First-principles data

Crystal & Space group & Functional & Result \\
\hline
Na$_2$LuMoO$_4$(PO$_4$) & Ibca, no. 73 & r2SCAN with spin–orbit coupling & hole-band spin splitting 0.00 meV; spin-splitting coefficient α$_{VB}$ 0.00 eV Å; SOC-induced conduction-band spin splitting 0.00 meV; spin-splitting parameter α of the conduction band 0.00 eV Å \\
BaTe2 & Pnma & r2SCAN with spin–orbit coupling & hole-band spin splitting 0.00 meV; spin-splitting coefficient α$_{VB}$ 0.00 eV Å; SOC-induced conduction-band spin splitting 0.00 meV; spin-splitting parameter α of the conduction band 0.00 eV Å \\
Cs2HgI2F2 & I4/mmm & r2SCAN with spin–orbit coupling & hole-band spin splitting 0.00 meV; spin-splitting coefficient α$_{VB}$ 0.00 eV Å; SOC-induced conduction-band spin splitting 0.00 meV; spin-splitting parameter α of the conduction band 0.00 eV Å \\
α-LaS$_2$ & - & r2SCAN with spin–orbit coupling & hole-band spin splitting 0.00 meV; spin-splitting coefficient α$_{VB}$ 0.00 eV Å; SOC-induced conduction-band spin splitting 0.00 meV; spin-splitting parameter α of the conduction band 0.00 eV Å \\
Mg3CrN4 & Pmn21 & r2SCAN with spin–orbit coupling & hole-band spin splitting 0.00 meV; SOC-induced conduction-band spin splitting 0.00 meV \\
AgAl$_2$O$_2$(PO$_4$) & C2/c, no. 15 & r2SCAN with spin–orbit coupling & hole-band spin splitting 0.00 meV; spin-splitting coefficient α$_{VB}$ 0.00 eV Å; SOC-induced conduction-band spin splitting 0.00 meV; spin-splitting parameter α of the conduction band 0.00 eV Å \\
C$_{12}$H$_{12}$Br$_2$CdN$_2$ & C2/c, no. 15 & r2SCAN with spin–orbit coupling & hole-band spin splitting 0.00 meV; spin-splitting coefficient α$_{VB}$ 0.00 eV Å; SOC-induced conduction-band spin splitting 0.00 meV; spin-splitting parameter α of the conduction band 0.00 eV Å \\
rubidium potassium mercury arsenide (Rb$_2$K$_2$HgAs$_2$) & R-3m, no. 166 & r2SCAN with spin–orbit coupling & hole-band spin splitting 0.00 meV; spin-splitting coefficient α$_{VB}$ 0.00 eV Å; SOC-induced conduction-band spin splitting 0.00 meV; spin-splitting parameter α of the conduction band 0.00 eV Å \\
francium magnesium telluride (Fr$_2$Mg$_2$Te$_3$) & C2/m, no. 12 & r2SCAN with spin–orbit coupling & hole-band spin splitting 0.00 meV; spin-splitting coefficient α$_{VB}$ 0.00 eV Å; SOC-induced conduction-band spin splitting 0.00 meV; spin-splitting parameter α of the conduction band 0.00 eV Å \\
ordered In$_{0.5}$Al$_{0.5}$N & Pmc2$_1$, no. 26 & r2SCAN with spin–orbit coupling & hole-band spin splitting 0.00 meV; SOC-induced conduction-band spin splitting 0.00 meV \\
Ba$_4$InSbO$_8$ & Cmmm, no. 65 & r2SCAN with spin–orbit coupling & hole-band spin splitting 0.00 meV; spin-splitting coefficient α$_{VB}$ 0.00 eV Å; SOC-induced conduction-band spin splitting 0.00 meV; spin-splitting parameter α of the conduction band 0.00 eV Å \\
K4B10O15(OH)4 & C2/c & r2SCAN with spin–orbit coupling & hole-band spin splitting 0.00 meV; spin-splitting coefficient α$_{VB}$ 0.00 eV Å; SOC-induced conduction-band spin splitting 0.00 meV; spin-splitting parameter α of the conduction band 0.00 eV Å \\
Fr$_2$KSbI$_6$ & Fm-3m, no. 225 & r2SCAN with spin–orbit coupling & hole-band spin splitting 0.00 meV; spin-splitting coefficient α$_{VB}$ 0.00 eV Å; SOC-induced conduction-band spin splitting 0.00 meV; spin-splitting parameter α of the conduction band 0.00 eV Å \\
calcium oxide (CaO$_2$) & Pna2$_1$, no. 33 & r2SCAN with spin–orbit coupling & hole-band spin splitting 2 meV; SOC-induced conduction-band spin splitting 2 meV \\
NaMgP & P4/nmm & r2SCAN with spin–orbit coupling & hole-band spin splitting 0.00 meV; spin-splitting coefficient α$_{VB}$ 0.00 eV Å; SOC-induced conduction-band spin splitting 0.00 meV; spin-splitting parameter α of the conduction band 0.00 eV Å \\
copper nitride (CuN$_3$) & I4$_1$/amd, no. 141 & r2SCAN with spin–orbit coupling & hole-band spin splitting 0.00 meV; spin-splitting coefficient α$_{VB}$ 0.00 eV Å; SOC-induced conduction-band spin splitting 0.00 meV; spin-splitting parameter α of the conduction band 0.00 eV Å \\